monoclinic LaWBO6 (P21, #4) | DFT-r2SCAN (remark: signs depend on the cell's orientation) | Pockels tensor component r52 0.42 pm/V | Pockels tensor component r32 0.17 pm/V
tetragonal Ga2GeS (I-42d, #122) | DFT-r2SCAN (remark: signs depend on the cell's orientation) | Pockels tensor component r63 3.93 pm/V | Pockels tensor component r41 3.28 pm/V